* transition-state structure for N diffusing into the W(110) slab, 1.8 N atoms/nm², between its most stable site up to 2.15 Å deep and that 2.15 to 4.3 Å deep: rev-vdW-DF2 N height above the topmost atoms of the clean surface -2.64 angstrom, nearest N–W separation 1.94 angstrom, AIM atomic charge q_N -1.43 e
* N in place of one Ru atom 2.1 Å below the Ru(0001) surface, N relaxes off the site: rev-vdW-DF2 N height above the topmost atoms of the clean surface -0.85 angstrom, off-site relaxation distance of nitrogen 1.92 angstrom, nearest N–Ru separation 1.93 angstrom, AIM atomic charge q_N -0.94 e, greatest distance moved by a host atom 0.19 angstrom
* Rh(111) with one top-layer Rh atom replaced by N, N relaxes off the site: rev-vdW-DF2 (remark: metastable, as the impurity lies lower away from the site) N height above the topmost atoms of the clean surface 1.13 angstrom, off-site relaxation distance of nitrogen 2.20 angstrom, nearest N–Rh separation 1.80 angstrom, AIM atomic charge q_N -0.57 e, greatest distance moved by a host atom 0.10 angstrom
* Cu(110) slab with a single N-for-Cu substitution at 3.7 Å depth, N relaxes off the site: rev-vdW-DF2 N height above the topmost atoms of the clean surface -4.88 angstrom, off-site relaxation distance of nitrogen 1.65 angstrom, nearest N–Cu separation 1.90 angstrom, AIM atomic charge q_N -1.03 e, greatest distance moved by a host atom 0.15 angstrom
* N_ad on the (110) face of Ta, 1.6 N atoms/nm², most stable site: rev-vdW-DF2 N height above the topmost atoms of the clean surface 0.27 angstrom, nearest N–Ta separation 2.02 angstrom, AIM atomic charge q_N -1.58 e
* subsurface interstitial N under the Al/Sc-terminated Al3Sc(111) surface, the most weakly bound atom of an adsorbed layer of 4.6 N atoms/nm² (4 per cell), with the others left on the surface, most stable site up to 2.15 Å deep: rev-vdW-DF2 N height above the topmost atoms of the clean surface -1.55 angstrom, nearest N–Al separation 1.92 angstrom, nearest N–Sc separation 2.14 angstrom, minimum separation between this N and the remaining N adatoms 2.93 angstrom, AIM atomic charge q_N -2.30 e
* N_ad on the (100) face of Ir, 1.7 N atoms/nm², most stable site: rev-vdW-DF2 (remark: the real surface reconstructs, unlike this one) N height above the topmost atoms of the clean surface 0.93 angstrom, nearest N–Ir separation 2.10 angstrom, AIM atomic charge q_N -0.77 e
* N_Ni in NiSi(010) (Ni/Si-terminated, site depth 0.1 Å), axes b < a < c, N relaxes off the site: rev-vdW-DF2 N height above the topmost atoms of the clean surface 0.45 angstrom, off-site relaxation distance of nitrogen 2.06 angstrom, nearest N–Si separation 1.70 angstrom, AIM atomic charge q_N -1.88 e, greatest distance moved by a host atom 0.17 angstrom
* N in place of one Al atom 5.3 Å below the Al-terminated Al3Ta(110) surface, N relaxes off the site: rev-vdW-DF2 N height above the topmost atoms of the clean surface -5.31 angstrom, off-site relaxation distance of nitrogen 2.26 angstrom, nearest N–Al separation 1.93 angstrom, nearest N–Ta separation 2.05 angstrom, AIM atomic charge q_N -2.19 e, greatest distance moved by a host atom 0.21 angstrom
* N* on Al/Ni-terminated NiAl(110), 1.4 N atoms/nm², most stable site: rev-vdW-DF2 N height above the topmost atoms of the clean surface 0.23 angstrom, nearest N–Ni separation 1.86 angstrom, nearest N–Al separation 1.97 angstrom, AIM atomic charge q_N -1.85 e